Calculated properties

1. Pb31TeSe32 (space group P1, no. 1): HSEsol average volume per atom 28.5 Å3/atom
2. In3GaO6 (space group Cm): DFT-r2SCAN theoretical density 6.42 g/cm³, formation energy ΔE_cp relative to the most competing phases 86 meV per atom, cohesive energy (E_coh) 4.53 eV atom⁻¹
3. Ba2VS4 (space group Pnma, no. 62): DFT-r2SCAN formation energy -1.90 eV atom⁻¹
4. Zr4NiGe (space group I422, no. 97), (1 0 3) surface, NSP calculation: DFT-PBEsol work function 3.79 eV
5. Tl2Ge7S8 (space group P21/c): vdW-DF3-opt2 calculated offset of the lowest direct gap above the band gap E_g in a free-standing single layer 0.10 eV, single-layer E_vac − E_VBM (E_vac − E_F for a metal) 4.07 eV, vacuum-level shift from one side of a freestanding layer to the other 0.00 eV, calculated bulk-to-monolayer band-gap widening 0.41 eV, total magnetic moment per area of an isolated single layer 0 μB per nm²
6. ZrWMo (space group Imma, no. 74), (2 1 1) surface: DFT-PBEsol work function 4.00 eV
7. cubic La2O3 (space group Ia-3, no. 206), F_i: the study of a defect (r2SCAN, against HSE06's band edges) E_f(defect) at E_F = (E_V + E_C)/2 for the most favorable chemical potentials -0.41 eV, formation energy of interstitial F at mid-gap, referenced to elemental F -4.23 eV
8. K3ReO5 (space group P3121, no. 152): DFT-HSE06 formation energy -1.80 eV atom⁻¹
9. CaMn2GaSiTe6 (space group P31c, no. 159): DFT-r2SCAN average volume per atom 28.7 Å3/atom
10. MgAg6Al2 (space group Immm, no. 71), (3 1 0) surface: DFT-r2SCAN work function 4.45 eV
11. IrPt4 (space group R-3m, no. 166): DFT-r2SCAN net spin moment 0.00 μB/atom
12. Cd2InAsTe2 (space group Pmn21, no. 31): QSGW with the vertex E_g (QSGW with vertex corrections) 1.18 eV, smallest direct gap in vertex-corrected quasiparticle self-consistent GW 1.18 eV
13. Ag8In8AsTe7S7At (space group P1): HSEsol theoretical density 5.80 g/cm³, formation energy ΔE_cp relative to the most competing phases 44 meV per atom
14. B6PoO12 (space group R-3): r2SCAN+rVV10 theoretical density 3.93 g/cm³, formation energy ΔE_cp relative to the most competing phases 160 meV per atom, cohesive energy (E_coh) 6.01 eV atom⁻¹
15. CsCl-type IrGa (space group Pm-3m), (100) surface: DFT-r2SCAN work function 4.41 eV
16. Na2Sc6S9 (space group P-31m, no. 162): DFT-r2SCAN modulus of rigidity (G) 36 GPa, E 89 GPa
17. CaCO3·H2O (space group Cmcm, no. 63): DFT-HSE06 calculated bandgap energy 6.38 eV
18. BeZn2Si3As6 (space group I-42d, no. 122): DD-RSH-CAM with spin-orbit coupling calculated bandgap energy 1.63 eV
19. KPt4Ga3 (space group P4/mmm): r2SCAN+rVV10 average volume per atom 18.0 Å3/atom
20. Zr6HgAl6C9Sb2 (space group R-3m, no. 166): r2SCAN+rVV10 net spin moment 0.00 μB/atom
21. Ti29N31 (space group P-1, no. 2): DFT-r2SCAN bulk modulus B 280 GPa
22. CsZnAmSe2S (space group Cmcm, no. 63): DFT-r2SCAN (remark: the magnetic order is undecided) net spin moment 1.00 μB/atom
23. GaTi21O11 (space group R3m): DFT-r2SCAN modulus of rigidity (G) 119 GPa, E 296 GPa
24. RbHfAsSe (space group P21/m): r2SCANh calculated bandgap energy 1.04 eV
25. Al2O3 (space group Pna21): DFT-HSE06 calculated bandgap energy 7.00 eV; vs measured: Al2O3 (hR10, R-3c): band gap 8.7 eV (ceramic, >99% purity)
26. CoNiB (space group P4/mbm, no. 127), (3 1 0) surface: DFT-r2SCAN work function 4.70 eV
27. Ac2MgGeO6 (space group R-3, no. 148): SCAN average volume per atom 12.2 Å3/atom
28. La3N4H3 (space group P2/m, no. 10): DFT-r2SCAN average volume per atom 14.9 Å3/atom
29. double perovskite Ba2YBiO6, against: water: G0W0@r2SCAN calculated QP gap at the G0W0 level 4.42 eV
30. Rb2GeCl4 (space group Pnma, no. 62), (1 1 1) surface: r2SCAN+rVV10 surface formation energy 0.28 J/m²
31. MgMoTeO6 (space group P21212): G0W0@r2SCAN (with r2SCAN's spin-orbit coupling added) calculated lowest direct energy gap at the G0W0 level including spin–orbit interaction 5.04 eV, calculated G₀W₀+SOC gap difference E_g(direct) − E_g(fundamental) 0.07 eV
32. Ti3Al7 (space group C2/m, no. 12), (0 0 1) surface: DFT-PBEsol work function 4.55 eV